According to DD-PBE0 + transition-state theory with r2SCAN prefactors, H at an interstitial site in amorphous Sn-Zn oxide (Sn:Zn = 1:2 at. ratio) (structure 2, 154 atoms per cell) (remark: a learned potential made the glass; the activation energy is too high, to judge by measurements on In-Ga-Zn oxides) has an Ea from an Arrhenius fit of the defect diffusivity over 100–400 °C, charge state +1 of 1.24 eV and a log D0 (base 10, D0 in cm²/s) from the Arrhenius relation D = D0 exp(-Ea/kT), q = +1, 100 to 400 °C of 0.0.